{"compound": "ZrO2", "space_group": "Pca21", "system": "interstitial Fe", "method": "DD-RSH-CAM", "remark": "a lower state may be missing; a further charge may be stable; this method missed its lab check", "lowest stable charge state q [e]": -2}
{"compound": "ordered Mg₀.₇₅Cd₀.₂₅Te", "space_group": "P-43m", "system": "Na substituting for Cd, an ordered alloy", "method": "hybrid DFT (HSE06)", "remark": "a lower state may be missing; a further charge may be stable; not checked against measurements", "lowest stable charge state q [e]": -1}
{"compound": "zircon-type ZrSiO₄", "system": "N substituting for O", "method": "DD-RSH-CAM", "remark": "a further charge may be stable; this method missed its lab check", "lowest stable charge state q [e]": -1}
{"compound": "trigonal YOF", "system": "Zr substituting for Y", "method": "DD-RSH-CAM", "remark": "the carriers may be the host's own; a charge may not be stable; a further charge may be stable; this method missed its lab check", "lowest stable charge state q [e]": -5}
{"compound": "Al7BN8", "space_group": "Cm", "system": "Bi on Al's site, an ordered alloy, on the 4b site with 4 N neighbours at a mean 1.88 Å", "method": "hybrid DFT (HSE06)", "remark": "the carriers may be the host's own; a charge may not be stable", "lowest stable charge state q [e]": -2}
{"compound": "zinc-blende BAs", "system": "Pt interstitial", "method": "r2SCAN with HSE06 band edges", "remark": "a lower state may be missing; a further charge may be stable", "lowest stable charge state q [e]": 0.00}
{"compound": "ordered Sc₀.₁₂₅Al₀.₈₇₅N", "space_group": "Cm", "system": "Au interstitial, an ordered alloy", "method": "DD-RSH-CAM", "remark": "a lower state may be missing; a charge may not be stable; a further charge may be stable; this method missed its lab check", "lowest stable charge state q [e]": -3}
{"compound": "ordered Ga₀.₈₇₅Al₀.₁₂₅As", "space_group": "F-43m", "system": "Re substituting for Al, an ordered alloy", "method": "DD-RSH-CAM", "remark": "a charge may not be stable", "lowest stable charge state q [e]": -1}
{"compound": "ordered Ga₀.₁₂₅Al₀.₈₇₅N", "space_group": "Cm", "system": "Au substituting for Al, an ordered alloy, on the 2a site with 4 N neighbours at a mean 1.90 Å", "method": "r2SCAN with HSE06 band edges", "lowest stable charge state q [e]": -2}
{"compound": "InAlP2", "space_group": "P-4m2", "system": "H on P's site", "method": "DD-RSH-CAM", "remark": "a charge may not be stable", "lowest stable charge state q [e]": -2}